TiAuAl, (11-20) film, about 11 Å thick, with Sn for the outermost Al by rev-vdW-DF2 => average DOS within approximately ±0.2 eV of the Fermi level 0.852 states/eV per atom, spin polarisation in the vicinity of the Fermi level -3.58 %, largest on-site spin moment 0.350 Bohr magnetons